Calculated properties

r2SCAN+rVV10 gives an O atom (bonded to H and C, and to Co of the surface) of intact adsorbed EtOH on bare Co(0001) (coverage 1.19 per nm²) a bond length O-H of 0.97 Å, a bond length O-C of 1.45 Å, a bond length O-Co (to the surface) of 2.12 Å and a height above the adsorbate-free surface's top heavy atom of 2.3 Å.
ωB97X-D3(BJ) gives gaseous SiCl3OCH(CH3)2 a dipole moment of 2.37 D.
rev-vdW-DF2 gives In_Al in Al(111) (site depth 2.4 Å) a height of In above the clean surface's top atoms of -2.29 Å, a displacement of In from the lattice site of 0.10 Å, a distance from In to the nearest Al of 2.91 Å, a Bader charge of In of -0.62 e and a largest displacement of a host atom of 0.18 Å.
ωB97M-V/SMD//B3LYP-D4 predicts that the aqueous-phase reaction between H₂O and SiH₂(OH)(SbH₂) forming SiH₂(OH)₂ and SbH₃ (in pure water, 1 M undissociated molecules, continuum solvation only) (remark: checked against only a few measurements) has a Gibbs energy of reaction at 25 °C of -86.1 kJ/mol and an electronic energy of reaction of -68.7 kJ/mol.